Computed values

At the DFT (r2SCAN) level, the (001) face of double perovskite Sr₂MnReO₆ (outermost layer half a layer of Sr₂O₂, subsurface 2 O, MnRe, 2 O, Sr₂O₂ and 2 O) shows a work function of 2.11 eV.

According to DFT (r2SCAN), the (10-10) face of omega-phase Ti (outermost layer Ti, subsurface Ti) has a work function of 3.57 eV. When Ti (P63/mmc) is measured, the work function is 4.1 eV (approximate value, photoelectric threshold).

According to DFT (r2SCAN), the (111) face of austenitic Ni₂FeGa (outermost layer Fe, subsurface Ni) has a work function of 3.70 eV.

At the DFT (r2SCAN) level, the (110) surface of C15 ZrFe2 in Fd-3m (ending in half a plane of Fe over ZrFe) shows a work function of 3.91 eV.

At the DFT (r2SCAN) level, the (110) surface of PdSi3P4 in I-42m (ending in PdSiP2 over Si2P2) shows a work function of 5.05 eV.

At the DFT (r2SCAN) level, the (101) face of Ca₂Ir₃PdGa₄ intermetallic in No. 115 (outermost layer half a layer of Ca, subsurface PdGa) shows a work function of 3.22 eV.

According to DFT (r2SCAN), the (110) face of CuAl2-type Mo₂B (outermost layer Mo, subsurface 2 B) has a work function of 3.69 eV.

According to DFT (r2SCAN), the (111) face of Ga₈As₇N in No. 216 (outermost layer half a layer of Ga, subsurface As₃N) has a work function of 5.66 eV.